Calculated properties

Pb<sub>6</sub>S<sub>5</sub>Se in No. 12
functional: PBE
volume: 27.5 Å³ per atom